Formula & Theory & Remark & Upper bound on log10(k∞/s⁻¹) at 200 °C & Upper bound on log10(k∞/s⁻¹) at 300 °C & Upper bound on log10(k∞/s⁻¹) at 400 °C \\
\hline
gas-phase reaction InBr3(NMe3) → InBr3 + NMe3 & a collision-limit estimate on PBE0-D3(BJ) & not checked against measurements & 3.7 & 6.4 & 8.2 \\